{"compound": "(101̄0)-oriented AlN with one Al–OH bond per surface Al and one N–H bond per surface N", "system": "etch step *Al + *OH + HCl(g) + H2O(g) → *Al-Cl + H2O(g) + H2O(g) (HCl turning OH into H2O, with H2O as the proton's relay), computational cell spanning 0.93 nm² in the surface plane", "method": "RPBE//r²SCAN+rVV10", "remark": "not checked against measurements; a higher saddle may lie on the way; the saddle covers only a later part of the step; the surface is metastable, as it has a lower form", "activation energy relative to an intermediate [eV]": 0.80, "barrier height relative to the separated reactants [eV]": 0.47, "overall energy barrier (largest increase from any state to a subsequent one, including desorption) [eV]": 0.80}
{"compound": "one adsorbed Zr atom on an Cu(100) substrate", "method": "DFT (PBEsol)", "remark": "the same calculation in r2SCAN+rVV10 missed its lab check on barriers", "adatom migration barrier for hopping in the most favourable direction [eV]": 0.488, "activation energy for adatom exchange with a surface atom [eV]": 0.672}